SmCuW2O8 in P-1
functional: r2SCAN meta-GGA
incompressibility: 104 GPa

Mg3Au2Zn in Cmmm
functional: r2SCAN meta-GGA
incompressibility: 79 GPa